Calculated properties

Task: estimate the r²SCAN, Reuss's bound at 300 K result for Sr4PtO6 in R-3c.
Answer: bulk modulus (Reuss bound) at room temperature calculated with r²SCAN 98.8 GPa

Task: estimate the r²SCAN+rVV10, Reuss's bound at 300 K result for SnAs2 in Pa-3.
Answer: bulk modulus (Reuss bound) at room temperature calculated with r²SCAN 61.2 GPa

Task: estimate the r²SCAN, Reuss's bound at 300 K result for ZrMoN in P4/nmm.
Answer: bulk modulus (Reuss bound) at room temperature calculated with r²SCAN 249.3 GPa

Task: estimate the r²SCAN, Reuss's bound at 300 K result for TiNbC2 in I41/amd.
Answer: bulk modulus (Reuss bound) at room temperature calculated with r²SCAN 279.5 GPa

Task: estimate the r²SCAN, Reuss's bound at 300 K result for LaB2C in R-3m.
Answer: bulk modulus (Reuss bound) at room temperature calculated with r²SCAN 135.2 GPa

Task: estimate the r²SCAN, Reuss's bound at 300 K result for Ta7Cr in R-3m.
Answer: bulk modulus (Reuss bound) at room temperature calculated with r²SCAN 180.6 GPa

Q: What does r²SCAN, Reuss's bound at 300 K give for MgRuP in Pnma?
A: The bulk modulus (Reuss bound) at room temperature calculated with r²SCAN is 150.0 GPa.

Q: What does r²SCAN+rVV10, Reuss's bound at 300 K give for CdBeSe2 in Pna21?
A: The bulk modulus (Reuss bound) at room temperature calculated with r²SCAN is 63.6 GPa.

Task: estimate the r²SCAN, Reuss's bound at 300 K result for Ta5W4 in I4/mmm.
Answer: bulk modulus (Reuss bound) at room temperature calculated with r²SCAN 242.7 GPa

Q: What does r²SCAN, Reuss's bound at 300 K give for ZnAlAsS in R3m?
A: The bulk modulus (Reuss bound) at room temperature calculated with r²SCAN is 72.4 GPa.

Q: What does r²SCAN+rVV10, Reuss's bound at 300 K give for aragonite-type LaBO3?
A: The bulk modulus (Reuss bound) at room temperature calculated with r²SCAN is 106.7 GPa.

Q: What does r²SCAN, Reuss's bound at 300 K give for TiRhSi in Pnma?
A: The bulk modulus (Reuss bound) at room temperature calculated with r²SCAN is 193.5 GPa.

Q: What does r²SCAN, Reuss's bound at 300 K give for HgBeS2 in I-42d?
A: The bulk modulus (Reuss bound) at room temperature calculated with r²SCAN is 73.0 GPa.

Q: What does r²SCAN+rVV10, Reuss's bound at 300 K give for verneite (Na2Ca3Al2F14)?
A: The bulk modulus (Reuss bound) at room temperature calculated with r²SCAN is 60.0 GPa.